Simulation summary

* rhombohedral CdIn4Sb4S [R3m, rhombohedral]: r²SCAN+D3(BJ)-ATM (remark: doubtful: the gap is so narrow that the bands may be crossed or inverted) computed smallest valence-to-conduction band gap at the same k-point 0.036 eV